DFT results

Crystal, Symmetry, System, Functional, Result
tetragonal VWGe2Si2, "P4/mmm, #123", -1% isotropic strain within the (001) plane, SevenNet-0 (machine-learned potential), strain energy per atom 2.169 meV atom⁻¹; mean biaxial stress (tension positive) -2.495 GPa
cubic ordered Si0.25Ge0.75C, "P-43m, #215", +1.5% isotropic strain within the (111) plane, DFT (PBEsol), strain energy per atom 7.811 meV atom⁻¹; mean biaxial stress (tension positive) 7.167 GPa
WMoTe4, -, "sheet, +1.5% uniaxial strain in its plane, at right angles to a shortest lattice vector", PET-OMat-S (machine-learned potential), strain energy per atom 1.806 meV atom⁻¹; 2D uniaxial stress σ (positive in tension) 1.085 N/m
trigonal ordered In0.5Al0.5P0.5As0.5, "P3m1, #156", +1% isotropic strain within the (0001) plane, RPBE, strain energy per atom 1.937 meV atom⁻¹; mean biaxial stress (tension positive) 1.309 GPa
tetragonal FeCoNiAl, "P4mm, #99", shear strain of +1.5% between the [100] and [001] directions, MACE-MPA-0 (machine-learned potential), strain energy per atom 0.994 meV atom⁻¹; shear stress 1.792 GPa
tetragonal ordered Sr0.5Ca0.5CoO2, "I4/mmm, #139", -0.75% isotropic strain within the (110) plane, MACE-MPA-0 (machine-learned potential), strain energy per atom 0.638 meV atom⁻¹; mean biaxial stress (tension positive) -1.066 GPa
Pb2AlNbO6, P4/mmm, +1% uniaxial strain along [110], PET-MAD-S 1.6 (machine-learned potential), strain energy per atom 0.966 meV atom⁻¹; tension-positive uniaxial stress 2.540 GPa
anti-Ruddlesden-Popper Sr4P2O, "I4/mmm, #139", +4.5% isotropic strain within the (001) plane, PET-OMAD-S (machine-learned potential), strain energy per atom 34.93 meV atom⁻¹; mean biaxial stress (tension positive) 4.389 GPa